DFT results

Q: What does r2SCAN-D4/SMD//B3LYP-D4 give for neutral Si–Ge bond hydrolysis in SiH(SiH₃)₂–GeH₃ (SiGe cluster model) in water (direct mechanism in pure water, no adduct, 3 extra explicit H2O) (remark: this method missed its lab check; ωB97M-V's barriers for Ge and SiGe are far above those from measured etch rates)?
A: The Gibbs energy barrier at 25 °C (largest rise from the reactants or any minimum reached first) is 130.3 kJ/mol and the log10 of the Eyring rate per bond in s⁻¹ (25 °C, in pure water) is -10.0.

Task: estimate the ωB97M-V/C-PCM//B3LYP-D4 result for the cleavage of the Si–O bond by aqueous OH⁻ in the Si(OSiH₃)(OH)F-OSiH₃ cluster model of SiO₂ (1 M etchant, 3 more waters treated explicitly, associative channel) (remark: this method missed its lab check).
Answer: Gibbs energy barrier at 25 °C (largest rise from the reactants or any minimum reached first) 53.9 kJ/mol and log10 of the Eyring rate per bond in s⁻¹ (25 °C, 1 mol/L of etchant) 3.3

Q: What does r2SCAN-D4/SMD//B3LYP-D4 give for Si-O bond breaking by HF₂⁻ (aqueous, SiO_xN_y cluster model SiF₃-OSi(NH₂)₃) (3 extra explicit H2O, [etchant] = 1 M, associative alternative to the lowest pathway found) (remark: this method missed its lab check; rough, as a constrained structure stands in for a saddle)?
A: The Gibbs energy barrier at 25 °C (largest rise from the reactants or any minimum reached first) is 60.6 kJ/mol.

Q: What does PBE0-D3(BJ)/SMD//B3LYP-D4 give for H₃O⁺-assisted cleavage of the Si–N bond by HF in water for the Si(CH₂SiH₃)(OH)₂-NHSiH₃ cluster model of SiCN (with 3 extra water molecules treated explicitly, 1 mol L⁻¹ preassembled etchant, via an associative pathway) (remark: this method missed its lab check; ωB97M-V's Si-N barriers are far below those from measured etch rates)?
A: The Gibbs energy barrier at 25 °C (largest rise from the reactants or any minimum reached first) is 28.0 kJ/mol and the log10 of the Eyring rate per bond in s⁻¹ (25 °C, 1 mol/L of preassociated etchant) is 7.9.

Task: estimate the ωB97M-V/C-PCM//B3LYP-D4 result for the rupture of the Si–N linkage of SiH(OH)₂–NHSiH₃ (a molecular model of silicon nitride) by HF and H₃O⁺ acting together in water (with 3 extra water molecules treated explicitly, 1 mol L⁻¹ preassembled etchant, via an associative pathway) (remark: this method missed its lab check; ωB97M-V's Si-N barriers are far below those from measured etch rates).
Answer: Gibbs energy barrier at 25 °C (largest rise from the reactants or any minimum reached first) 21.0 kJ/mol and log10 of the Eyring rate per bond in s⁻¹ (25 °C, 1 mol/L of preassociated etchant) 9.1

Q: What does LC-ωPBE-D3(BJ)/SMD//B3LYP-D4 give for the aqueous cleavage of the Si-N bond of Si(NHSiH3)3-NH2 (a cluster model of silicon nitride) by HCl (3 further explicit waters, etchant at 1 mol/L, its parts already together, an alternative to the lowest path found, direct path with no adduct) (remark: this method missed its lab check; ωB97M-V's Si-N barriers are far below those from measured etch rates)?
A: The Gibbs energy barrier at 25 °C (largest rise from the reactants or any minimum reached first) is 62.5 kJ/mol.

Task: estimate the r2SCAN-D4/SMD//B3LYP-D4 result for the reaction of Si(SiH₃)(OH)₂-SiH₃ (a silicon cluster model) with H₃O⁺ in water that hydrolyzes the Si–Si bond (3 additional explicit water molecules, 1 M etchant, direct pathway without adduct formation) (remark: this method missed its lab check; probably too high, as the hydronium must stay beside the bond).
Answer: Gibbs energy barrier at 25 °C (largest rise from the reactants or any minimum reached first) 132.1 kJ/mol and log10 of the Eyring rate per bond in s⁻¹ (25 °C, 1 mol/L of etchant) -10.4

Q: What does ωB97M-V/SMD//B3LYP-D4 give for the aqueous cleavage of the Ti-N bond of Ti(OH)3-NHTi(OH)3 (a cluster model of the oxidised surface of a nitride of Ti) by oxalic acid (3 extra explicit H2O, [etchant] = 1 M, incoming ligand coordinates to the metal first) (remark: this method missed its lab check; rough, as its top isn't a saddle; the metal has fewer neighbors than in many solids, so may react far more easily than its film; the metal may hold too few waters; ωB97M-V's barriers on metals are below measured ones; forms with a further bridge, which can be much lower, were left out)?
A: The Gibbs energy barrier at 25 °C (largest rise from the reactants or any minimum reached first) is 73.5 kJ/mol and the log10 of the Eyring rate per bond in s⁻¹ (25 °C, 1 mol/L of etchant) is -0.1.

Q: What does ωB97M-V/C-PCM//B3LYP-D4 give for the aqueous oxidation of the Si-Si bond of SiH2(OH)-SiH2BH3⁻ (a cluster model of boron-doped silicon) by H2O2 (3 additional explicit waters, etchant concentration 1 mol L⁻¹, via a stepwise oxidation mechanism, not the lowest route located) (remark: this method missed its lab check)?
A: The Gibbs energy barrier at 25 °C (largest rise from the reactants or any minimum reached first) is 122.5 kJ/mol.

Task: estimate the LC-ωPBE-D3(BJ)/SMD//B3LYP-D4 result for the aqueous cleavage of the Ga-P bond of Ga(OH)2(H2O)-PH2 (a cluster model of GaP) by OH⁻ (2 further explicit waters, etchant at 1 mol/L, hydrolysis) (remark: this method missed its lab check; the metal has fewer neighbors than in many solids, so may react far more easily than its film; the metal may hold too few waters; ωB97M-V's barriers on metals are below measured ones).
Answer: Gibbs energy barrier at 25 °C (largest rise from the reactants or any minimum reached first) 99.5 kJ/mol and log10 of the Eyring rate per bond in s⁻¹ (25 °C, 1 mol/L of etchant) -4.6

Task: estimate the ωB97M-V/C-PCM//B3LYP-D4 result for the aqueous cleavage of the Si-O bond of Si(OH)3-OGa(OH)2(H2O) (a cluster model of a silicate of Ga) by H3PO4 (3 further explicit waters, etchant at 1 mol/L, an alternative to the lowest path found, associative path) (remark: this method missed its lab check; the metal has fewer neighbors than in many solids, so may react far more easily than its film; the metal may hold too few waters; forms with a further bridge, which can be much lower, were left out).
Answer: Gibbs energy barrier at 25 °C (largest rise from the reactants or any minimum reached first) 73.1 kJ/mol

Task: estimate the ωB97M-V/C-PCM//B3LYP-D4 result for the aqueous oxidation of the Si-Ge bond of Si(GeH3)(OH)2-GeH3 (a cluster model of SiGe) by H2O2 with HF (3 further explicit waters, etchant at 1 mol/L, its parts already together, an alternative to the lowest path found, multistep oxidation) (remark: this method missed its lab check; ωB97M-V's barriers for Ge and SiGe are far above those from measured etch rates).
Answer: Gibbs energy barrier at 25 °C (largest rise from the reactants or any minimum reached first) 85.7 kJ/mol

Q: What does ωB97M-V/SMD//B3LYP-D4 give for the aqueous cleavage of the In-N bond of In(OH)F(H2O)-NHIn(OH)2(H2O) (a cluster model of InN) by HCl (3 further explicit waters, etchant at 1 mol/L, its parts already together, a path on which the metal first binds the new group) (remark: this method missed its lab check; the metal has fewer neighbors than in many solids, so may react far more easily than its film; the metal may hold too few waters; ωB97M-V's barriers on metals are below measured ones; forms with a further bridge, which can be much lower, were left out)?
A: The Gibbs energy barrier at 25 °C (largest rise from the reactants or any minimum reached first) is 69.1 kJ/mol and the log10 of the Eyring rate per bond in s⁻¹ (25 °C, 1 mol/L of preassociated etchant) is 0.7.

Task: estimate the ωB97M-V/C-PCM//B3LYP-D4 result for Si-C bond oxidation by H₂SO₅(aq) (low-k organosilicate, cluster model SiF₃-CH₃) (3 additional explicit water molecules, 1 M preassociated etchant, stepwise oxidation) (remark: this method missed its lab check; B3LYP-D4 and ωB97M-V disagree, so the saddle may be misplaced; probably too high, as this functional overestimates saddles with a long O-O bond).
Answer: Gibbs energy barrier at 25 °C (largest rise from the reactants or any minimum reached first) 180.5 kJ/mol and log10 of the Eyring rate per bond in s⁻¹ (25 °C, 1 mol/L of preassociated etchant) -18.8

Task: estimate the ωB97M-V/C-PCM//B3LYP-D4 result for the attack of HF in water that splits the Al–O bond of the anionic aluminum silicate model cluster [Al(OH)₃–OSi(OH)₃]⁻ (3 extra explicit H2O, [etchant] = 1 M, incoming ligand coordinates to the metal first) (remark: this method missed its lab check; the metal has fewer neighbors than in many solids, so may react far more easily than its film; the metal may hold too few waters; ωB97M-V's barriers on metals are below measured ones; forms with a further bridge, which can be much lower, were left out).
Answer: Gibbs energy barrier at 25 °C (largest rise from the reactants or any minimum reached first) 66.4 kJ/mol and log10 of the Eyring rate per bond in s⁻¹ (25 °C, 1 mol/L of etchant) 1.2

Task: estimate the r2SCAN-D4/SMD//B3LYP-D4 result for the reaction of the F⁻ anion with YCl₂(H₂O)–OY(OH)₂(H₂O) (model compound for Y₂O₃) that cleaves the Y–O linkage in water (alternative path (not the lowest found) with the incoming ligand adding to the metal first, 3 extra explicit waters, 1 M etchant) (remark: this method missed its lab check; the metal has fewer neighbors than in many solids, so may react far more easily than its film; the metal may hold too few waters; ωB97M-V's barriers on metals are below measured ones; forms with a further bridge, which can be much lower, were left out).
Answer: Gibbs energy barrier at 25 °C (largest rise from the reactants or any minimum reached first) 47.5 kJ/mol

Q: What does ωB97M-V/C-PCM//B3LYP-D4 give for the aqueous cleavage of the Si-C bond of Si(OH)3-CH2OH (a cluster model of a low-k film, as made or after a plasma) by OH⁻ (1 M etchant, 3 more waters treated explicitly, associative channel) (remark: this method missed its lab check)?
A: The Gibbs energy barrier at 25 °C (largest rise from the reactants or any minimum reached first) is 105.7 kJ/mol and the log10 of the Eyring rate per bond in s⁻¹ (25 °C, 1 mol/L of etchant) is -5.7.

Task: estimate the PBE0-D3(BJ)/SMD//B3LYP-D4 result for the aqueous cleavage of the Si-H bond of Si(OH)F2-H by OH⁻ (3 further explicit waters, etchant at 1 mol/L, an alternative to the lowest path found, associative path) (remark: this method missed its lab check).
Answer: Gibbs energy barrier at 25 °C (largest rise from the reactants or any minimum reached first) 78.4 kJ/mol

Q: What does ωB97M-V/C-PCM//B3LYP-D4 give for hydrolysis of Si(OSiH₃)₂F–OSiH₃ (a cluster mimicking SiO₂) at the Si–O bond promoted by NH₃(aq) (3 extra explicit H2O, [etchant] = 1 M, associative alternative to the lowest pathway found) (remark: this method missed its lab check)?
A: The Gibbs energy barrier at 25 °C (largest rise from the reactants or any minimum reached first) is 60.9 kJ/mol.

Task: estimate the ωB97M-V/SMD//B3LYP-D4 result for F⁻-induced scission of the Ge-H bond of Ge(GeH₃)₂F-H (a Ge model cluster) in water (1 M etchant, 3 more waters treated explicitly, associative channel) (remark: this method missed its lab check; ωB97M-V's barriers for Ge and SiGe are far above those from measured etch rates).
Answer: Gibbs energy barrier at 25 °C (largest rise from the reactants or any minimum reached first) 159.4 kJ/mol, log10 of the Eyring rate per bond in s⁻¹ (25 °C, 1 mol/L of etchant) -15.1 and log10 of the second-order Eyring rate constant per bond in L mol⁻¹ s⁻¹ (25 °C, dilute limit) -15.1

Q: What does ωB97M-V/C-PCM//B3LYP-D4 give for the aqueous cleavage of the Si-O bond of Si(OH)-O at a corner of the cage Si4O6, whose other corners bear H (a cluster model of SiO2) by F⁻ (3 further explicit waters, etchant at 1 mol/L, associative path) (remark: this method missed its lab check)?
A: The Gibbs energy barrier at 25 °C (largest rise from the reactants or any minimum reached first) is 30.0 kJ/mol and the log10 of the Eyring rate per bond in s⁻¹ (25 °C, 1 mol/L of etchant) is 7.5.

Task: estimate the ωB97M-V/SMD//B3LYP-D4 result for the aqueous cleavage of the Si-N bond of Si(OH)3-NH2 (a cluster model of silicon nitride) by water (helped by H2PO4⁻) (3 further explicit waters, etchant at 1 mol/L, an alternative to the lowest path found, associative path) (remark: this method missed its lab check; ωB97M-V's Si-N barriers are far below those from measured etch rates).
Answer: Gibbs energy barrier at 25 °C (largest rise from the reactants or any minimum reached first) 62.9 kJ/mol

Q: What does DLPNO-CCSD(T)/CBS//B3LYP-D4 plus ωB97M-V/SMD solvation give for hydrolysis of Si(OH)₃–OSiH₃ (a cluster mimicking SiO₂) at the Si–O bond promoted by H₃PO₄(aq) (1 M etchant, 3 more waters treated explicitly, associative channel) (remark: this method missed its lab check)?
A: The Gibbs energy barrier at 25 °C (largest rise from the reactants or any minimum reached first) is 95.5 kJ/mol and the log10 of the Eyring rate per bond in s⁻¹ (25 °C, 1 mol/L of etchant) is -3.9.

Task: estimate the LC-ωPBE-D3(BJ)/SMD//B3LYP-D4 result for the attack of HF in water that breaks the Si-Si bond of Si(GeH₃)(SiH₃)(OH)-SiH₃ (a model cluster for SiGe) (1 M etchant, 3 more waters treated explicitly, associative channel) (remark: this method missed its lab check).
Answer: Gibbs energy barrier at 25 °C (largest rise from the reactants or any minimum reached first) 107.8 kJ/mol and log10 of the Eyring rate per bond in s⁻¹ (25 °C, 1 mol/L of etchant) -6.1

Q: What does r2SCAN-D4/SMD//B3LYP-D4 give for H₃PO₄-assisted hydrolysis of the Si–O bond in Si(OH)₃-OTi(OH)₃ (titanium silicate cluster model) in aqueous solution (1 M etchant, 3 more waters treated explicitly, associative channel) (remark: this method missed its lab check; the metal has fewer neighbors than in many solids, so may react far more easily than its film; the metal may hold too few waters; forms with a further bridge, which can be much lower, were left out)?
A: The Gibbs energy barrier at 25 °C (largest rise from the reactants or any minimum reached first) is 69.3 kJ/mol and the log10 of the Eyring rate per bond in s⁻¹ (25 °C, 1 mol/L of etchant) is 0.6.

Task: estimate the r2SCAN-D4/SMD//B3LYP-D4 result for HF-mediated hydrolytic cleavage of the Si–F bond of Si(OH)F₂-F in water (1 M etchant, 3 more waters treated explicitly, associative channel) (remark: this method missed its lab check).
Answer: Gibbs energy barrier at 25 °C (largest rise from the reactants or any minimum reached first, even off the path) 57.6 kJ/mol and log10 of the Eyring rate per bond in s⁻¹ (25 °C, 1 mol/L of etchant) 2.7

Q: What does r2SCAN-D4/SMD//B3LYP-D4 give for the cleavage of the W–O bond by aqueous OH⁻ in the WO₂(OH)-OWO₂OH cluster model of WO₃ (hydrolysis in 1 M etchant with 3 extra explicit solvent waters) (remark: this method missed its lab check; the metal has fewer neighbors than in many solids, so may react far more easily than its film; the metal may hold too few waters; ωB97M-V's barriers on metals are below measured ones; forms with a further bridge, which can be much lower, were left out)?
A: The Gibbs energy barrier at 25 °C (largest rise from the reactants or any minimum reached first) is 36.9 kJ/mol and the log10 of the Eyring rate per bond in s⁻¹ (25 °C, 1 mol/L of etchant) is 6.3.

Q: What does r2SCAN-D4/SMD//B3LYP-D4 give for the aqueous cleavage of the Hf-O bond of Hf(OH)3-OY(OH)2(H2O) (a cluster model of doped or mixed HfO2) by F⁻ (3 extra explicit H2O, [etchant] = 1 M, incoming ligand coordinates to the metal first) (remark: this method missed its lab check; the metal has fewer neighbors than in many solids, so may react far more easily than its film; the metal may hold too few waters; ωB97M-V's barriers on metals are below measured ones; forms with a further bridge, which can be much lower, were left out)?
A: The Gibbs energy barrier at 25 °C (largest rise from the reactants or any minimum reached first) is 51.6 kJ/mol and the log10 of the Eyring rate per bond in s⁻¹ (25 °C, 1 mol/L of etchant) is 3.8.

Q: What does ωB97M-V/C-PCM//B3LYP-D4 give for the rupture of the Si–N linkage of SiF₃-N(SiH₃)₂, a molecular model of silicon nitride, by HF together with H₃PO₄ in aqueous medium (with 3 extra water molecules treated explicitly, 1 mol L⁻¹ preassembled etchant, via an associative pathway) (remark: this method missed its lab check; ωB97M-V's Si-N barriers are far below those from measured etch rates)?
A: The Gibbs energy barrier at 25 °C (largest rise from the reactants or any minimum reached first, even off the path) is 43.0 kJ/mol and the log10 of the Eyring rate per bond in s⁻¹ (25 °C, 1 mol/L of preassociated etchant) is 5.3.

Task: estimate the r2SCAN-D4/SMD//B3LYP-D4 result for H₃O⁺-assisted cleavage of the Sn–O bond by HF in water for the Sn(OH)₂F-OSn(OH)₃ cluster model of SnO₂ (pathway via initial coordination of the entering group to the metal, an alternative to the lowest one located, 3 additional explicit waters, preassembled etchant at 1 mol/L) (remark: this method missed its lab check; the vibrations don't confirm a saddle; the metal has fewer neighbors than in many solids, so may react far more easily than its film; the metal may hold too few waters; ωB97M-V's barriers on metals are below measured ones; forms with a further bridge, which can be much lower, were left out).
Answer: Gibbs energy barrier at 25 °C (largest rise from the reactants or any minimum reached first) 68.0 kJ/mol

Task: estimate the r2SCAN-D4/SMD//B3LYP-D4 result for aqueous-phase Si–O bond scission in the SiO₂ cluster model Si(OH)F₂-OSiH₃ by HF in the presence of acetic acid (with 3 extra water molecules treated explicitly, 1 mol L⁻¹ preassembled etchant, via an associative pathway) (remark: this method missed its lab check).
Answer: Gibbs energy barrier at 25 °C (largest rise from the reactants or any minimum reached first) 27.0 kJ/mol and log10 of the Eyring rate per bond in s⁻¹ (25 °C, 1 mol/L of preassociated etchant) 8.1

Q: What does DLPNO-CCSD(T)/CBS//B3LYP-D4 plus ωB97M-V/SMD solvation give for the cleavage of the Si–O bond by aqueous OH⁻ in the Si(OH)₃-OSiH₃ cluster model of SiO₂ (1 M etchant, 3 more waters treated explicitly, associative channel) (remark: this method missed its lab check)?
A: The Gibbs energy barrier at 25 °C (largest rise from the reactants or any minimum reached first) is 57.9 kJ/mol and the log10 of the Eyring rate per bond in s⁻¹ (25 °C, 1 mol/L of etchant) is 2.6.